Calculated properties

| Compound | Space group | Theory | Bulk modulus K [GPa] |
|---|---|---|---|
| CoRuP2 | No. 4 | r2SCAN | 213 |
| HgZn3TeSe3 | No. 160 | r2SCAN+rVV10 | 60 |
| Cu13O12(O2) | No. 2 | r2SCAN+U+rVV10 | 131 |
| CsCl-type PtAl | - | r2SCAN | 205 |